{"compound": "amorphous InGaZnO4 of low density (4.75 g/cm³)", "system": "O atom (bonded to 2 In and 1 Zn; 3.48 Å from the defect) at interstitial H (charge +1; as a hydroxyl; nearest metals Zn at 2.6 Å, Zn at 2.6 Å and In at 3.1 Å)", "method": "r2SCAN", "remark": "such values missed their lab check; a learned potential made the glass", "NQCC C_Q for ¹⁷O [MHz]": 4.90, "asymmetry parameter of the nuclear quadrupole interaction": 0.30}